ZrTaSnS₆ (space group #8) | PBE+D3(BJ) | average layer spacing d_avg 5.698 angstrom
MgCdHgSe₃ (space group #156), neutral mercury-on-magnesium antisite, supercell of 24 atoms | DFT (r2SCAN) | average outward relaxation of the first-neighbor shell around the defect 0.095 angstrom | displacement d_max of the most displaced host atom 0.133 angstrom
Janus PtSSe (space group #156), 2D sheet, 2 ML | DFT (r2SCAN) (remark: doubtful) | ionization energy 5.94 eV
NiZnSn₂, (101̄0) slab, ~7 Å thick | DFT (PBEsol) | average DOS within approximately ±0.2 eV of the Fermi level 0.561 states/eV per atom
SnGe (space group #166), (112̄0) face, H-terminated 8.8 Å slab | DFT (r2SCAN) | CBM depth below vacuum 4.18 eV
GeSi₄ (space group #8), phosphorus at the silicon position (site 1 of 8), 1 out of 24 | DFT (PBEsol) (remark: doubtful: it includes the strain energy of another functional's geometry) | substitutional energy 0.29 eV
Ta₃As₂P (space group #63) | DFT (PBEsol) | average DOS within approximately ±0.4 eV of the Fermi level 0.335 states/eV per atom | ΔH_mix relative to TaAs (P63/mmc) and TaP (P63/mmc) 6.484 meV per atom
CoNi₂Al₃ (space group #164), (101̄0) face, 7.0 Å thin film | DFT (PBEsol) | workfunction 4.49 eV
Bi₂O₂S (space group #139) | DFT (PBEsol) | a 3.823 angstrom | lattice parameter c 11.92 angstrom | mass density 9.186 g/cc | mean distance to the closest neighbouring atom 2.482 angstrom | minimum distance between any two atoms 2.304 angstrom
SiGe (space group #8), neutral silicon-on-germanium antisite (site 3 of 5), supercell of 30 atoms | DFT (PBEsol) | average outward relaxation of the first-neighbor shell around the defect -0.039 angstrom | displacement d_max of the most displaced host atom 0.041 angstrom
BiSbSeTe₂ (space group #12), 2D sheet, 2 ML | r2SCAN+D3(BJ) | directional harmonic mean hole mass ⟨1/m_h*⟩⁻¹ 0.420 mₑ
ZrNiSi₂ (space group #31), (100) face, 5.8 Å thin film | MACE-MPA-0 (machine-learned potential) | surface energy σ 1.57 J/m²